Simulation summary

- an O vacancy holding two H in amorphous InGaZnO4 of low density (5.24 g/cm³), mean over sites: DD-PBE0 (remark: a learned potential made the glass; not checked against measurements) transition level below conduction band (+2/0) 0.17 eV, transition level below conduction band (+2/0, after any downhill hop at each charge) 0.30 eV
- CCHCHCCHC(ads) → CHCCHCHC(ads) + C(ads) on Ru(101̄1): rev-vdW-DF2 (remark: the barrier may be too low, as DFT didn't follow the whole path) C-C distance in the transition state (breaking bond) 1.96 Å, magnitude of the transition state's imaginary frequency (rigid slab) 220 cm-1, net Bader charge on the adsorbate in the transition state -1.57 e, zero-point correction to the forward barrier -0.07 eV
- low quartz (SiO₂), Ar interstitial (Arᵢ), atoms exchanged with reservoirs of the pure elements: rev-vdW-DF2 with HSE06 band edges (remark: a lower state may be missing; not checked against measurements) formation energy with Fermi level in mid gap 2.86 eV, most stable charge with Fermi level in mid gap 0.00 e